Ge2Sb4SeTe7 (space group Pm, No. 6), substitutional Br on the Te site (site 2 of 7), 1 out of 14 by DFT-LDA => computed energy of the lowest unoccupied state relative to the highest occupied state 0.000 eV
SnSi11 (space group C222, No. 21), neutral Si vacancy (site 4 of 5), 24 atoms per supercell by GFN1-xTB (tight binding) => computed energy of the lowest unoccupied state relative to the highest occupied state 0.000 eV
TaAs2 (tantalum diarsenide) (space group C2/m, No. 12), substitutional Ga on the As site (8-fold site), 1 out of 32 by N12 => computed energy of the lowest unoccupied state relative to the highest occupied state 0.000 eV
Cd4RbP2As (space group R-3m, No. 166), substitutional Se on the P site, dopant: Se, 25% by hybrid DFT (HSE06) => computed energy of the lowest unoccupied state relative to the highest occupied state 0.000 eV